Task: estimate the rev-vdW-DF2 result for Ni(CO)4 adsorbed on Al/Ni-terminated NiAl(110) precovered with 4.3 CO per nm² (0.94 nm² cell) (remark: an adsorbed state may be short-lived; it may split as it lands).
Answer: d_min(Ni–Al), adsorbate Ni to surface Al 2.69 angstrom and longest Ni-C bond length in the adsorbate 2.15 angstrom